First-principles data

4H-SiC with an amorphous Ta0.7La0.3O2.2 overlayer by dielectric-dependent PBE0 (remark: a learned potential made the glass) → computed insulator gap 5.72 eV
GaN with an amorphous Si0.7Sc0.3O1.85 overlayer by dielectric-dependent PBE0 (remark: a learned potential made the glass) → computed insulator gap 8.25 eV
GaN with an amorphous ZnxBa1−xO (x = 0.6) overlayer by dielectric-dependent PBE0 (remark: a learned potential made the glass) → computed insulator gap 4.00 eV
amorphous AlScO3 on 4H-SiC by dielectric-dependent PBE0 (remark: a learned potential made the glass) → computed insulator gap 6.53 eV
amorphous Si0.7Y0.3O1.59N0.18 on GaN by dielectric-dependent PBE0 (remark: a learned potential made the glass) → computed insulator gap 7.33 eV
GaN with an amorphous Zr0.7Al0.3O1.59N0.18 overlayer by dielectric-dependent PBE0 (remark: a learned potential made the glass) → computed insulator gap 5.11 eV
4H-SiC with an amorphous Nd0.6Sc0.4O1.5 overlayer by dielectric-dependent PBE0 (remark: a learned potential made the glass; 4f levels left out) → computed insulator gap 5.31 eV
GaN with an amorphous Al0.6Ca0.4O1.3 overlayer by dielectric-dependent PBE0 (remark: a learned potential made the glass) → computed insulator gap 6.52 eV
amorphous Si0.6La0.4O1.31N0.33 on 4H-SiC by dielectric-dependent PBE0 (remark: a learned potential made the glass) → computed insulator gap 5.91 eV
4H-SiC with an amorphous La0.5Ti0.5O1.5N0.17 overlayer by dielectric-dependent PBE0 (remark: a learned potential made the glass) → computed insulator gap 4.73 eV
GaN with an amorphous Nb0.6Si0.4O2.3 overlayer by dielectric-dependent PBE0 (remark: a learned potential made the glass) → computed insulator gap 6.14 eV
GaN with an amorphous B2Hf2O7 overlayer by dielectric-dependent PBE0 (remark: a learned potential made the glass) → computed insulator gap 7.32 eV
amorphous Si0.7Er0.3O1.85 on GaN by dielectric-dependent PBE0 (remark: a learned potential made the glass; 4f levels left out) → computed insulator gap 7.90 eV
amorphous Ti0.8Ta0.2O2.1 on GaN by dielectric-dependent PBE0 (remark: a learned potential made the glass) → computed insulator gap 4.87 eV
4H-SiC with an amorphous SrO overlayer by dielectric-dependent PBE0 (remark: a learned potential made the glass) → computed insulator gap 4.12 eV
GaN with an amorphous LaPO4 overlayer by dielectric-dependent PBE0 (remark: a learned potential made the glass) → computed insulator gap 7.50 eV
amorphous Nb0.9Si0.1O2.45 on 4H-SiC by dielectric-dependent PBE0 (remark: a learned potential made the glass) → computed insulator gap 5.22 eV
GaN with an amorphous Si0.9Al0.1O1.95 overlayer by dielectric-dependent PBE0 (remark: a learned potential made the glass) → computed insulator gap 9.32 eV
amorphous La0.9Hf0.1O1.55 on GaN by dielectric-dependent PBE0 (remark: a learned potential made the glass) → computed insulator gap 5.16 eV
GaN with an amorphous P0.7Hf0.3O2.35 overlayer by dielectric-dependent PBE0 (remark: a learned potential made the glass) → computed insulator gap 8.91 eV
GaN with an amorphous Al0.7P0.3O1.8 overlayer by dielectric-dependent PBE0 (remark: a learned potential made the glass) → computed insulator gap 8.59 eV
GaN with an amorphous Zr0.6Al0.4O1.8 overlayer by dielectric-dependent PBE0 (remark: a learned potential made the glass) → computed insulator gap 6.08 eV
amorphous B2Hf2O7 on 4H-SiC by dielectric-dependent PBE0 (remark: a learned potential made the glass) → computed insulator gap 7.32 eV
4H-SiC with an amorphous Si0.9Dy0.1O1.95 overlayer by dielectric-dependent PBE0 (remark: a learned potential made the glass; 4f levels left out) → computed insulator gap 8.87 eV